DFT results

r²SCAN gives Ba5Er8Zn4O21 [I4/m] an average net Bader charge per Ba atom of 1.53 e, an average net Bader charge per Er atom of 2.15 e, an average net Bader charge per Zn atom of 1.24 e and an average net Bader charge per O atom of -1.42 e.

r²SCAN predicts that Cd2V2O7 [#12] has a stiffness matrix element C11 of 141 GPa, a stiffness matrix element C12 of 73.0 GPa, a stiffness matrix element C13 of 84.8 GPa, a stiffness matrix element C22 of 115 GPa, a stiffness matrix element C23 of 88.0 GPa and a stiffness matrix element C33 of 140 GPa.

r²SCAN predicts that Ca5AgZn4 [#123] has a Ca 3d projected DOS at the Fermi level (states/eV per Ca atom) of 0.65, an Ag 4d projected DOS at the Fermi level (states/eV per Ag atom) of 0.027 and a Zn 3d projected DOS at the Fermi level (states/eV per Zn atom) of 0.005.

r2SCAN shifted to the HSE06 gap gives LiBi(CO3)2 [#148] a refractive index in the long-wavelength limit of 1.91, a high-frequency dielectric constant ε∞ of 3.67, a n(589 nm) of 1.96, a double refraction at long wavelengths of 0.235, a birefringence value (Δn) at λ = 589 nm of 0.254 and an Abbe's number of 30.